rhombohedral ScTiS3 in R-3 by r2SCAN meta-GGA (remark: the magnetic order is undecided) → net moment 0.0 μB per atom